URbS2 (No. 166) by r²SCAN+rVV10 -> cohesive energy per atom 5.01 eV atom⁻¹, DOS at EF 0.15 per eV per atom, band-structure Sommerfeld coefficient γ_band 1.36 mJ/(mol K²), crystal density 5.70 g/cc
TiPu3Na4S8 (No. 12) by r2SCAN meta-GGA -> cohesive energy per atom 4.47 eV atom⁻¹, crystal density 5.19 g/cc
PaMgLi2S4 (No. 119) by r2SCAN meta-GGA -> cohesive energy per atom 4.58 eV atom⁻¹, crystal density 4.16 g/cc
Np2BiN2 (No. 139) by r2SCAN meta-GGA -> cohesive energy per atom 5.50 eV atom⁻¹, DOS at EF 0.54 per eV per atom, band-structure Sommerfeld coefficient γ_band 6.30 mJ/(mol K²), crystal density 11.47 g/cc